Computed values

We ran rVV10 on CH7N7O4 in Pc (+3.6% biaxial strain in the (001) plane, other dimensions held) (remark: doubtful) and found that its direction-averaged hole mass m<sub>h</sub> (harmonic mean) is 5.221 m_0.